Computed values

DFT (PBEsol) run on Nb₁₇O₄₇ (space group P2/m, no. 10) finished: density of states within about 0.4 eV of the Fermi energy = 0.546 states/eV per atom
hybrid DFT (HSE06) run on Zr₃Bi₂Sn (space group Cmcm, no. 63) finished: density of states within about 0.4 eV of the Fermi energy = 0.595 states/eV per atom
HSEsol run on Sr₃Fe₂O₄I₂ (space group I4/mmm, no. 139) (remark: doubtful: the run may have ended in a false, metastable or unconverged electronic or spin state) finished: density of states within about 0.4 eV of the Fermi energy = 0.078 states/eV per atom, degree of spin polarisation around E_F = -99.97 %
r2SCAN+D3(BJ) run on Ti₃Zr₂SSe₉ (space group P3m1, no. 156) finished: density of states within about 0.4 eV of the Fermi energy = 0.253 states/eV per atom
DFT (PBEsol) run on Ge₃Sn₈C (space group P3m1, no. 156) finished: density of states within about 0.4 eV of the Fermi energy = 0.188 states/eV per atom
DFT (r2SCAN) run on Cu₄Al (space group P2₁3, no. 198), +2% biaxial strain in the (110) plane, other dimensions held (remark: doubtful) finished: density of states within about 0.4 eV of the Fermi energy = 0.291 states/eV per atom
hybrid DFT (HSE06) run on Fe₁₃Ge₃ (space group Pm-3m, no. 221), +3% uniaxial strain along [111], other dimensions held finished: density of states within about 0.4 eV of the Fermi energy = 0.307 states/eV per atom, degree of spin polarisation around E_F = -24.27 %, max. atomic spin moment m_s = 3.169 μ_B
DFT (r2SCAN) run on AmBi (space group R-3m, no. 166) finished: density of states within about 0.4 eV of the Fermi energy = 1.753 states/eV per atom, arithmetic mean of the Voigt and Reuss shear moduli = 17.09 GPa, isotropic Young's modulus in the Voigt–Reuss–Hill (VRH) scheme = 45.17 GPa, elastic stiffness c11 = 64.88 GPa, elastic stiffness c12 = 22.57 GPa, elastic stiffness c13 = 38.19 GPa